First-principles data

amorphous InGaZnO4 generated with a cooling rate of 270 K/ps, O atom (bonded to 1 In and 2 Ga at 1.85 to 2.09 Å), pristine structure from quench run 6 by HSE06 on r²SCAN geometries (remark: such values missed their lab check; a learned potential made the glass) -> quadrupole coupling C_Q of ¹⁷O 6.31 MHz